When the (111) surface of Ag2AuGe [Pmm2] is calculated with r2SCAN, the specific surface energy is 0.7 J/m².

When trigonal Ge8O2Sr(01-13) surface [P-3m1] is calculated with r2SCAN (remark: may be polar), the specific surface energy is 1.1 J/m².

When the (110) surface of RbTlGa2Te3 [P2/m] is calculated with r²SCAN+rVV10, the specific surface energy is 0.3 J/m².

We ran r2SCAN on cubic Al5O12Sc3(100) surface [Ia-3d] (remark: may be polar) and found that its specific surface energy is 2.6 J/m².

When tetragonal Ga4Mg2Sn(101) surface [I4/mmm] is calculated with r2SCAN, the specific surface energy is 0.7 J/m².

We ran r2SCAN on monoclinic STe8(110) surface [C2] and found that its specific surface energy is 0.1 J/m².

We ran r2SCAN on a (10-11)-oriented surface of rhombohedral Be3V2O8 (beryllium orthovanadate) [R3] (remark: may be polar) and found that its specific surface energy is 1.0 J/m².

We ran r2SCAN on hexagonal BaHg5(11-21) surface [P6/mmm] (remark: perhaps lowered by a distortion) and found that its specific surface energy is 0.3 J/m².

When the (112) surface of (C2H6)(CH4)(HCl)2(PCl2F) [P1] is calculated with r²SCAN+rVV10, the specific surface energy is 0.1 J/m².

We ran r2SCAN on orthorhombic B6MoW2(100) surface [Cmcm] and found that its specific surface energy is 3.4 J/m².

When rhombohedral AlC7NSi7(20-25) surface [R3m] is calculated with r2SCAN (remark: may be polar), the specific surface energy is 3.3 J/m².

When the (111) surface of InO [Pbca] is calculated with r2SCAN, the specific surface energy is 0.9 J/m².

When orthorhombic CHo4Se3(201) surface [Cmmm] is calculated with r2SCAN, the specific surface energy is 0.7 J/m².

We ran r2SCAN on orthorhombic CuF2O2Rb3(107) surface [Immm] and found that its specific surface energy is 0.3 J/m².

We ran r2SCAN on monoclinic As4CdZn(021) surface [Cc] and found that its specific surface energy is 0.5 J/m².

We ran r2SCAN on tetragonal NbSbSi(001) surface [P4/nmm] and found that its specific surface energy is 0.9 J/m².